First-principles data

Crystal	Symmetry	System	Method	Remark	Valence band maximum below the vacuum level [eV]	experimental value
In4S2SeTe	Cm	two-dimensional crystal, number of layers: 1	HSE06@PBE	doubtful	6.03	-
ordered Ge0.25Si0.75O2(010) surface	Immm	slab thickness = 9.1 Å	DFT-PBE	-	7.75	-
AgPS3(110) surface	C2/m	slab thickness = 22.6 Å	vdW-DF-cx	-	5.50	-
demicheleite-(I) (bismuth thioiodide)	Pnma	(010) surface, slab thickness = 8.3 Å	DFT-PBE	-	5.73	BiSI (Pnma): ionisation energy 6.1 eV (approximate, BiOI contamination on sample surface)
hexagonal gadolinium sesquioxide(0001) surface	-	slab thickness = 11.7 Å	DFT-PBEsol	-	5.85	-
PbSb2O6-type CaSb2O6	P-31m	(11-20) surface, 7.9 Å film	HSE06@PBE	-	8.51	-
HgSeTeZn(11-20) surface	R3m	slab thickness = 4.4 Å	DFT-PBE	-	5.48	-
disilicon dinitride oxide	-	(010)-oriented film, about 8 Å thick, with arsenic in place of the outermost nitrogen	r2SCAN+D3(BJ)	-	5.20	-
cadmium dichloride	R-3m	two-dimensional crystal, number of layers: 1	vdW-DF-cx	-	7.92	-
ordered Sn0.5Ge0.5O2(010) surface	Cmmm	slab thickness = 13.1 Å	DFT (LDA)	-	7.76	-
CGeSi2(110) surface	I-42d	slab thickness = 8.8 Å	LAK	-	4.88	-
BN	P-6m2	sheet, 3 layers	DFT (LDA)	-	6.04	-
SnSb2S2Te2	R3m	sheet, 1 layer	r2SCAN+rVV10	doubtful	5.31	-
wurtzite InP	P63mc	(10-10) surface, 7.3 Å film	HSE06@PBE	-	5.61	InP (phase not stated): ionisation energy 5.69 eV (photothreshold)
ordered Ge0.5Si0.5O2(001) surface	P2_1	slab thickness = 7.0 Å	DFT (LDA)	-	8.19	-
Li2N2Sn(11-20) surface	P-3m1	slab thickness = 6.5 Å	PBE+D3(BJ)	-	4.35	-
ordered Mg0.5Zn0.5O(11-20) surface	R-3m	slab thickness = 7.6 Å	PBE0@PBE	-	6.50	-
La2MgO6Ti(010) surface	P2_1/c	slab thickness = 8.5 Å	DFT (LDA)	-	6.07	-
dibismuth tritelluride	R-3m	two-dimensional crystal, 3-layer stack	r2SCAN+D3(BJ)	-	5.04	Bi2Te3 (R-3m): ionisation energy 5.3 eV (photoemission threshold)
BiSSbTe2	R3m	two-dimensional crystal, number of layers: 1	LDA+SOC	-	5.22	-
gallium monotelluride	-	two-dimensional crystal	DFT-PBE	-	5.08	-
AlGa2P2Sb	-	(11-20)-oriented film, roughly 8 angstroms thick, using the ordered phase's crystallographic axes, outermost antimony atoms replaced by arsenic	HSE06@PBE	-	5.52	-
Ga2NP(11-20) surface	R3m	slab thickness = 7.0 Å	PBE+D3(BJ)	-	5.28	-
orthorhombic strontium hafnium oxide(100) surface	Pnma	slab thickness = 5.8 Å	DFT-PBEsol	-	4.97	-